Computed values

When an O atom (bonded to 4 In; 2.84 Å from the defect) at an O vacancy holding one H (charge +1; as H on metal; the missing O was bonded to 4 In; nearest metals In at 2.0 Å, In at 2.5 Å, In at 2.6 Å, In at 3.0 Å and In at 3.7 Å) in In2O3 in the amorphous state is calculated with r²SCAN (remark: such values missed their lab check; a learned potential made the glass), the ¹⁷O QCC (C_Q) is 2.37 MHz and the quadrupolar asymmetry is 0.63. When isolated Rh_ad on Cl:Si(100)-(2×1) (one Si–Cl bond per dimer atom) is calculated with r2SCAN+rVV10 (remark: this method missed its lab check on barriers; the search for paths was incomplete; the adatom is metastable, as it's lower once it enters or rearranges the surface; it may sink or react before it hops; a saddle lies slightly off the traced path; it lies within the top layers, so is no ordinary adatom), the Ed (hopping, easiest direction) is 0.624 eV and the Ed (hopping, second easiest direction) is 1.129 eV. We ran optB88-vdW//rev-vdW-DF2 on the reaction Al(CH3)3Cl* → Al(CH3)3* + Cl* on Al-terminated Al3Ta(110) (remark: the same calculation in rev-vdW-DF2 missed its lab check; only an estimate, as no saddle converged) and found that its energy barrier for the surface reaction from the adsorbed initial state is 0.36 eV. When bis(cyclopentadienyl)ruthenium adsorbed on a full inhibitor layer of trimethoxy(propyl)silane (bound by Si(nPr)(OMe)3 → SiC6H15O3* + ½ H2; 1.9 per nm²) on bare (0001) face of ruthenium (1.57 nm² supercell) is calculated with r2SCAN+rVV10 (remark: not checked against measurements), the energy change on adsorption of the intact molecule (negative if bound) is -0.73 eV. When a C atom (in C5H13O2Si; bonded to 3 H and O; one of 2 alike) of the adsorbed product of the step O-H* + Si(nPr)(OMe)3 → O-Si(nPr)(OMe)2* + MeOH on hydroxylated monoclinic HfO2(-111), with 2.3 terminal OH and 2.3 bridging OH per nm² (coverage 0.76 per nm²) is calculated with PBEsol ΔSCF on r2SCAN+rVV10 geometries (remark: its lab check passed, but had no case like this; the product may have lower forms), the C 1s binding energy (referenced to the vacuum level of the adsorbate-free surface, calibrated to one measured line) is 291.19 eV. When the reaction MoO2(acac)2* → MoO(acac)2* + O* on Mo(110) precovered with 3.4 C2H5 per nm² (1.75 nm² cell, acac: acetylacetonate) is calculated with harmonic transition-state theory on r2SCAN+rVV10//rev-vdW-DF2 (remark: the same calculation in rev-vdW-DF2 missed its lab check on clean surfaces' barriers; may be too fast, as any rise to the separated fragments isn't counted), the log10 of the forward rate coefficient in s⁻¹ at 200 °C is 4.9, the log10 of the forward rate coefficient in s⁻¹ at 300 °C is 6.3, the log10 of the forward rate coefficient in s⁻¹ at 400 °C is 7.3 and the log10 γ (reaction probability per gas-phase collision with the surface, no blocking by the layer, 300 °C) is 0.0. When gaseous [Cu(iPr-amd)]2 (name: (N,N'-diisopropylacetamidinato)copper dimer) is calculated with binary-encounter-Bethe (BEB) theory on Hartree-Fock orbitals with an ωB97M-V threshold (remark: not checked against measurements; its ionization threshold is unsure; Hartree-Fock's electronic state may differ from DFT's), the maximum total electron ionization cross section σ_max is 52.7 Å² and the electron energy at the ionization cross section maximum is 85 eV. When a tungsten dopant on a gallium site (WGa) in cubic gallium(III) arsenide (net charge: +1, unpaired electrons: 2, free-carrier scattering omitted) is calculated with HSE06 (partly with r2SCAN force constants) + T-matrix and Boltzmann transport (remark: the same calculation in r2SCAN missed its lab check on dopants that give free carriers; the defect's scattering is probably a little low; leaves out scattering by the defect's spin or reorientation), the defect concentration nd that lowers κL by 10% at 300 K is 1e+19 cm^-3 and the defect concentration nd that lowers κL by 50% at 300 K is 1.5e+20 cm^-3. We ran PBE0-D3(BJ)//ωB97X-D3(BJ) on the gas-phase dissociative ionization e⁻ + LaMe3 → LaMe2⁺ + CH3 + 2 e⁻ (remark: not checked against measurements) and found that its 0 K thermochemical limit for the reaction is 7.85 eV. When the boron-boron pair (BGa–BGa) in hexagonal gallium(III) nitride (charge +1, spin 1/2, about C1 symmetry, nucleus: Ga with 4 N at 1.93 to 1.99 Å, 4.36 Å from the atom with the most spin) is calculated with HSE06 (remark: the isotropic part lacks core polarization), the isotropic hf interaction constant a of ⁶⁹Ga is 37.5 MHz and the ⁶⁹Ga anisotropic hyperfine parameter b (A∥ = a + 2b) is 7.30 MHz. We ran PBE0-D3(BJ)//ωB97X-D3(BJ) on the gas-phase dissociation OSiMe3 → SiMe3 + O (parent molecule: trimethylsiloxyl radical) (remark: not checked against measurements) and found that its 0 K bond dissociation energy is 4.84 eV. We ran r²SCAN on a molybdenum-vacancy complex (VAl–MoAl) in α-aluminum (minimum-energy geometry along the jump path) (remark: the same calculation in PBEsol missed its lab check) and found that its relaxation volume is -7.3 Å³. When Pb-doped monoclinic Hf0.5Zr0.5O2 (P21/c) with Pb on 6.25% of cation sites and charge-compensating vacancies on 3.12% of O sites (cell and ions relaxed to zero stress, single Hf15Zr15Pb2O62 SQS cell) is calculated with r²SCAN (remark: not checked against measurements), the E − E_Pca2_1 is -27.8 meV per formula unit. When the reaction OH* + toluidine → C7H8N* + H2O (toluidine = p-toluidine) on methylated a-SiO2 slab modeling SiOCH, bearing 2.8 Si-CH3 groups and 1.4 OH groups per nm² (1.45 nm² surface unit cell, gas-phase pressure of 10 Pa) is calculated with transition-state theory on optB88-vdW//r2SCAN+rVV10 (remark: r2SCAN+rVV10 missed its lab check on sticking probabilities; one patch of a glass that a learned potential made; the slab may have a lower form), the log10 of the site-normalized net reaction rate in s⁻¹ at 150 °C, with competing channels neglected is -11.1, the log10 of the site-normalized net reaction rate in s⁻¹ at 250 °C, with competing channels neglected is -9.2, the log10 of the site-normalized net reaction rate in s⁻¹ at 350 °C, with competing channels neglected is -8.1 and the log10 of the site-normalized net reaction rate in s⁻¹ at 450 °C, with competing channels neglected is -7.2. We ran PW6B95-D3(BJ)//ωB97X-D3(BJ) on the gas-phase formation of WHCl4 and SiH3SiH2Cl from WCl5 and Si2H6 via ligand exchange (remark: not checked against measurements; strong spin-orbit coupling is left out) and found that its enthalpy of the doublet transition state relative to the separated reactants at 298 K is 45.5 kJ mol⁻¹. We ran r2SCAN on r2SCAN+rVV10 geometries on a surface Zn atom (bonded to 3 F and O; 1.4 Å below the surface's top heavy atom; one of 4 alike) of fluorinated wurtzite ZnO(10-10), with 11.9 F per nm² (remark: the surface is metastable, as it has a lower form) and found that its Q_Bader of Zn (ground state) is 1.45 e and its final-state Bader charge of Zn, including the core-hole charge is 2.05 e.